Calculated properties

crystal; system; theory; remark; result
gas-phase reaction SiMe3(NEt2) + H2O → SiMe2(NEt2)(OH) + CH4; -; r2SCAN-D4//PBE0-D3(BJ); -; enthalpy of reaction at 298 K -116.1 kJ mol⁻¹
gas-phase reaction BiH2(OtBu) → BiH + tBuOH; -; r2SCAN-D4//PBE0-D3(BJ); "not checked against measurements; spin-orbit coupling is treated only roughly"; enthalpy of reaction at 298 K -2.6 kJ mol⁻¹
gas-phase reaction Cu(iPr-amd) → Cu + iPr-amd; iPr-amd: N,N'-diisopropylacetamidinate; ωB97M(2)//PBE0-D3(BJ); not checked against measurements; enthalpy of reaction at 298 K 283.5 kJ mol⁻¹
metathesis reaction Si(CH₃)₄ + AlCl₃ → SiCl(CH₃)₃ + Al(CH₃)Cl₂ in the gas phase; -; r2SCAN-D4//ωB97X-D3(BJ); not checked against measurements; ΔH_rxn at 298 K 25.6 kJ mol⁻¹
the gas-phase protolysis Rh(C2H4)2Cp + HCOOH → Rh(C2H4)2(HCOO) + CpH; -; PBE0-D3(BJ)//ωB97X-D3(BJ); the same calculation in ωB97M-V missed its lab check on transition metals' reaction enthalpies; ΔH_rxn at 298 K 86.3 kJ mol⁻¹
gas-phase reaction NH3 + Si(OCH3)(OSiH3)3 → Si(OH)(OSiH3)3 + CH3NH2; "second reactant: a molecular model of a methoxy group; surface modeled: silica"; ωB97M-V//ωB97X-D3(BJ); not checked against measurements; "ΔH_rxn at 298 K -8.5 kJ mol⁻¹; ΔG of reaction at 100 °C and 1 bar -14.5 kJ mol⁻¹; ΔG of reaction at 200 °C and 1 bar -16.7 kJ mol⁻¹; ΔG of reaction at 300 °C and 1 bar -19.1 kJ mol⁻¹; ΔG of reaction at 400 °C and 1 bar -21.5 kJ mol⁻¹"
gas-phase reaction Si(NCO)4 + H2O → Si(NCO)3(OH) + HNCO; -; r2SCAN-D4//PBE0-D3(BJ); not checked against measurements; enthalpy of reaction at 298 K -17.6 kJ mol⁻¹
gas-phase reaction IrI3 + H2 → IrHI2 + HI; -; ωB97M(2)//PBE0-D3(BJ); "not checked against measurements; a ground state's spin is unsure"; enthalpy of reaction at 298 K 34.5 kJ mol⁻¹
gas-phase conversion of CuCl to Cu(HCOO) via protonolysis by HCOOH with release of HCl; -; PW6B95-D3(BJ)//ωB97X-D3(BJ); the same calculation in ωB97M-V missed its lab check on transition metals' reaction enthalpies; ΔH_rxn at 298 K 42.0 kJ mol⁻¹
the gas-phase ligand exchange BBr3 + Zn(C2H5)2 → BBr2CH2CH3 + Zn(C2H5)Br; -; ωB97M-V//ωB97X-D3(BJ); not checked against measurements; "ΔH_rxn at 298 K -141.1 kJ mol⁻¹; ΔG of reaction at 100 °C and 1 bar -142.3 kJ mol⁻¹; ΔG of reaction at 200 °C and 1 bar -142.6 kJ mol⁻¹; ΔG of reaction at 300 °C and 1 bar -142.9 kJ mol⁻¹; ΔG of reaction at 400 °C and 1 bar -143.1 kJ mol⁻¹"
the gas-phase reaction Ti(NMe2)3(NEt2) → Ti(NHEt)(NMe2)3 + C2H4; -; ωB97M(2)//PBE0-D3(BJ); not checked against measurements; enthalpy of reaction at 298 K 82.4 kJ mol⁻¹
the gas-phase abstraction Ti(N(CH3)2)4 + H → Ti(CH3NCH2)(N(CH3)2)3 + H2; -; r2SCAN-D4//ωB97X-D3(BJ); the same calculation in ωB97M-V missed its lab check on transition metals' reaction enthalpies; ΔH_rxn at 298 K -69.7 kJ mol⁻¹
gas-phase reaction SiCl4 + H2S → SiCl3(SH) + HCl; -; ωB97M(2)//PBE0-D3(BJ); not checked against measurements; enthalpy of reaction at 298 K 32.1 kJ mol⁻¹
gas-phase reaction ZrCp(NMe2)3 + H2O → ZrCp(NMe2)2(OH) + HNMe2; -; PBE0-D3(BJ); not checked against measurements; "enthalpy of reaction at 298 K -57.3 kJ mol⁻¹; reaction entropy at 298 K and 1 bar 29 J/(mol K)"
metathesis reaction TaCl₅ + SiH₂I₂ → TaCl₄I + SiH₂ClI in the gas phase; -; PBE0-D3(BJ)//ωB97X-D3(BJ); not checked against measurements; ΔH_rxn at 298 K 1.2 kJ mol⁻¹
gas-phase reaction BiMe3 + NH3 → BiMe2(NH2) + CH4; -; ωB97M(2)//PBE0-D3(BJ); not checked against measurements; enthalpy of reaction at 298 K -11.1 kJ mol⁻¹
the gas-phase reaction Al(CH3)3 + SiH(OSiH3)3 → AlH(CH3)2 + Si(CH3)(OSiH3)3; "second reactant: a molecular model of a hydride; surface modeled: silica"; PW6B95-D3(BJ)//ωB97X-D3(BJ); not checked against measurements; ΔH_rxn at 298 K -14.1 kJ mol⁻¹
gas-phase reaction HfCpCl3 + SiH(OSiH3)3 → HfHCl3 + Si(OSiH3)3(cyclo[CHCHCHCHCH]); "second reactant: a molecular model of a hydride; surface modeled: silica"; PW6B95-D3(BJ)//ωB97X-D3(BJ); not checked against measurements; ΔH_rxn at 298 K 189.6 kJ mol⁻¹
gas-phase reaction W(NEtMe)5 → WH(NEtMe)4 + MeN=CHMe; -; ωB97M(2)//PBE0-D3(BJ); not checked against measurements; enthalpy of reaction at 298 K 109.2 kJ mol⁻¹
the gas-phase reaction cyclo[C(C(CH3)2)CHCHC(CH2)CHCH] → cyclo[C(C(CH2)(CH3))CHCHC(CH2)CHCH] + H; -; optB88-vdW//PBE0-D3(BJ); -; enthalpy of reaction at 298 K 281.2 kJ mol⁻¹
the gas-phase insertion GeCl4 + SiH2 → GeCl3SiH2Cl; -; PBE0-D3(BJ)//ωB97X-D3(BJ); -; ΔH_rxn at 298 K -292.3 kJ mol⁻¹
the gas-phase reaction Rh(iPr-amd)(C2H4)2 + NH3 → Rh(NH2)(C2H4)2 + HiPr-amd; iPr-amd: N,N'-diisopropylacetamidinato; ωB97M(2)//PBE0-D3(BJ); not checked against measurements; enthalpy of reaction at 298 K 138.0 kJ mol⁻¹
gas-phase reaction SiI3OH → SiI2O + HI; -; CCSD(T)//PBE0-D3(BJ); not checked against measurements; enthalpy of reaction at 298 K 239.3 kJ mol⁻¹
the gas-phase reaction MoCp2Cl2 → MoCp2Cl + Cl; -; RPBE//PBE0-D3(BJ); not checked against measurements; enthalpy of reaction at 298 K 252.9 kJ mol⁻¹
gas-phase reaction Hf(MeCp)2(CH3)2 + HOSiH2OSiH2OH → Hf(OSiH2OSiH2OH)(MeCp)(CH3)2 + MeCpH; "second reactant: a molecular model of a pair of neighbouring silanols; surface modeled: silica; MeCpH: 1-methylcyclopentadiene"; r2SCAN-D4//ωB97X-D3(BJ); "not checked against measurements; the new group bends back onto the metal, which a surface may not allow"; ΔH_rxn at 298 K -28.5 kJ mol⁻¹
the gas-phase insertion TiI4 + SiCl2 → Ti(SiCl2I)I3; -; CCSD(T)//ωB97X-D3(BJ); "the same calculation in ωB97M-V missed its lab check on transition metals' reaction enthalpies; a species has a lower, rearranged form"; ΔH_rxn at 298 K -69.6 kJ mol⁻¹
gas-phase reaction AsMe3 + NH3 → AsMe2(NH2) + CH4; -; PBE0-D3(BJ); not checked against measurements; "enthalpy of reaction at 298 K -5.4 kJ mol⁻¹; reaction entropy at 298 K and 1 bar 5 J/(mol K)"
gas-phase reaction SiI(CH3)3 → Si(CH3)3 + I; -; optB88-vdW//PBE0-D3(BJ); not checked against measurements; enthalpy of reaction at 298 K 323.8 kJ mol⁻¹
gas-phase reaction Si(OEt)4 → SiH(OEt)3 + MeCHO; -; ωB97M(2)//PBE0-D3(BJ); not checked against measurements; enthalpy of reaction at 298 K 181.3 kJ mol⁻¹
Rh(CH₂CHCH₂)₃ + SiH₃N(CH₃)₂ → Rh(CH₂CHCH₂)₂(N(CH₃)₂) + SiH₃CH₂CHCH₂ ligand-transfer reaction in the gas phase; -; PW6B95-D3(BJ)//ωB97X-D3(BJ); not checked against measurements; ΔH_rxn at 298 K 122.5 kJ mol⁻¹
the gas-phase reaction AsH2(iPr) → AsH + C3H8; -; ωB97M(2)//PBE0-D3(BJ); not checked against measurements; enthalpy of reaction at 298 K 130.7 kJ mol⁻¹
gas-phase silylation reaction Zn(C₂H₅)₂ + SiH₂Cl₂ → Zn(SiHCl₂)(C₂H₅) + C₂H₆; -; ωB97M-V//ωB97X-D3(BJ); not checked against measurements; "ΔH_rxn at 298 K -49.2 kJ mol⁻¹; ΔG of reaction at 100 °C and 1 bar -46.6 kJ mol⁻¹; ΔG of reaction at 200 °C and 1 bar -45.4 kJ mol⁻¹; ΔG of reaction at 300 °C and 1 bar -44.0 kJ mol⁻¹; ΔG of reaction at 400 °C and 1 bar -42.6 kJ mol⁻¹"